Calculated properties

r²SCAN-L predicts that rhombohedral Nb2LiKS6 (space group R3) (+3% (10-10) biaxial strain) has a calculated energy gap of 1.4 eV.

DFT (r2SCAN) gives HfPdFeGa (space group I-4m2) an average volume per atom of 15 Å³/atom.

DFT (r2SCAN) predicts that orthorhombic GaZr (space group Cmcm) has a D(E) averaged from about 0.2 eV below to about 0.2 eV above EF of 0.550 states/eV per atom and a mean Fermi speed of 4.455 10⁵ m/s.

hybrid DFT (HSE06) gives LaCe5IrSe2 (space group Amm2) a calculated energy gap of 0.0 eV.